DFT results

DFT (PBEsol) run on B interstitial at the Σ3 (111)[1-10] symmetric tilt grain boundary of CsCl-type RuAl, boundary loaded with 1.62 solute atoms per nm² (remark: not checked against measurements) finished: most-stable-site segregation energy, bulk RuAl same-site reference, negative when bound = -0.25 eV